DFT results

Mo2WSnS8 (space group Amm2); optB88-vdW; electronic density of states near the Fermi level (within about 0.4 eV) 0.396 states/eV per atom